According to HSE06, monoclinic C8H10O5 in P21, No. 4 has a calculated E_g (direct) of 4.94 eV and a calculated E_g (with SOC) of 4.94 eV.
At the r2SCAN level, tetragonal BaLa4Cu5O12 in P4/m, No. 83 shows a calculated E_g (direct) of 0.93 eV.
At the HSE06 level, monoclinic Ba2PbThO6 in P21/c, No. 14 shows a calculated E_g (direct) of 4.28 eV, a calculated E_g (with SOC) of 3.35 eV and a calculated SOC-corrected minimum direct gap of 4.20 eV.
According to HSE06, monoclinic Tl3La2NpSe6 in C2/m, No. 12 has a calculated E_g (direct) of 2.02 eV.
According to r2SCAN+rVV10, K3La3ZrS8 in R-3m has a calculated E_g (direct) of 2.43 eV.
At the HSE06 level, tetragonal RbAgF4 in I4/mcm, No. 140 shows a calculated E_g (direct) of 4.10 eV and a calculated E_g (with SOC) of 3.97 eV.
According to HSE06, monoclinic PdNpBr6 in C2/m, No. 12 has a calculated E_g (direct) of 2.19 eV.
According to HSE06, monoclinic BaSrSiS4 in P21/m, No. 11 has a calculated E_g (direct) of 4.02 eV and a calculated E_g (with SOC) of 3.95 eV.